Calculated properties

CdCu2ZnO4 (P-42m, #111) by HSE06 → heat of formation -0.88 eV per atom
LaPt2AgSi2 (P-3m1, #164) by HSE06 → calculated energy band gap 0.00 eV
BaF2 (P-62m, #189) by PBEsol → lowest optical-branch frequency at the BZ center (negative for an imaginary mode) 42.68 cm-1, direction-averaged optical dielectric constant 2.648, long-wavelength index of refraction (isotropic average) 1.627, linear birefringence (e-ray index minus o-ray index) -0.015; vs experiment: BaF2 (Fm-3m): electronic permittivity = 2.1, refractive index = 1.458 (at 4000 nm)
MgCd2SeTe2 (Imm2, #44) by r2SCAN → direction-averaged optical dielectric constant 6.287, long-wavelength index of refraction (isotropic average) 2.507
MgHg3ZnTe5 (R3m), at 6 GPa by HISS → average volume per atom 29.8 Å^3/atom
K4PdP2S8 (P-1, #2) by B3LYP → calculated Eg^dir 3.176 eV
ZrTiZn (P4/nmm, #129) by HSE06 → heat of formation -0.16 eV per atom
Ca2Ag5AuGa4 (Immm, #71) by PBEsol → calculated energy band gap 0.00 eV
Mo2SnN (R3m, #160) by PBEsol → density of electronic states g(E) within roughly 0.2 eV on either side of the Fermi level 0.633 states/eV per atom, mean Fermi velocity ⟨vF⟩ 3.504 10⁵ m/s, Drude plasma energy ħω_p averaged over directions 4.333 eV, Drude ħω_p (ab-plane component) 4.558 eV, bare c-axis plasma frequency ωp,c 3.842 eV, direction-averaged ρλ 10.82 10⁻¹⁶ Ω m²
Ag2ZnSiSe3S (P1, #1) by HSE06 (remark: doubtful) → harmonic mean of the directional hole effective masses 0.837 mₑ
BaTiAs2 (P6_3/mmc, #194), ε_biax = +3.6% in the (0001) plane by PBEsol (remark: doubtful) → density of electronic states g(E) within roughly 0.2 eV on either side of the Fermi level 0.333 states/eV per atom
La4Au3Zn (P4/mmm, #123), at a pressure of 8 GPa by MS-PBEl → density of electronic states g(E) within roughly 0.2 eV on either side of the Fermi level 0.801 states/eV per atom
TaRuN (P4/nmm, #129) by PET-OMAD-S (machine-learned potential) → heat of formation -0.73 eV per atom
Sc2AuZnSi2 (P-6m2, #187) by SevenNet-0 (machine-learned potential) → bulk modulus B 89 GPa
AgAuIn2 (P4/mmm, #123), at a pressure of 10 GPa by r2SCAN → average volume per atom 18.7 Å^3/atom
GeF4 (I-43m) by PBEsol+D3(BJ) (remark: without LO-TO splitting) → ω_max(Γ) 713 cm-1
TaNbMo3 (I4mm, #107) by AM05 → heat of formation -0.15 eV per atom
In2AlAs2Sb (Imm2, #44) by B3PW91 → calculated Eg^dir 0.929 eV
Rb3ICl2F6 (C2/m, #12) by MN12-SX → calculated energy band gap 4.34 eV
SrAgPdGe2 (I-4m2, #119) by PET-MAD-S 1.6 (machine-learned potential) → bulk modulus B 77 GPa
CsKAgSb (P21/m) by r2SCAN → static k value 10.8
BaCu2GeSe4 (I222, #23), ε_biax = +1.5% in the (001) plane by OFR2 → calculated energy band gap 0.20 eV; vs experiment: unstrained BaCu2GeSe4 (trigonal, P31): band gap = 1.88 eV (single crystal)
MgLa2GeO6 (R-3, #148), +3% uniaxial deformation along [11-20] by LDA (remark: doubtful) → average volume per atom 11.5 Å^3/atom
Ti2Si (P6_3/mmc, #194) by HSE06 (remark: doubtful: it includes the strain energy of another functional's geometry) → relative energy E_rel (reference: P-62m structure) 59.06 meV/atom